First-principles data

With DFT (PBEsol), we obtain for B₂GaN₂P (space group No. 119) (+1.2% biaxial strain in the (001) plane) a cell length a of 3.011 Å, a unit-cell edge length c of 12.84 Å, a ρ of 4.290 g/cm³, an average nearest-neighbor distance ⟨dNN⟩ of 1.785 Å, a shortest bond length from P to its first coordination sphere of 1.914 Å and a first-shell P bond distance (max.) of 1.914 Å.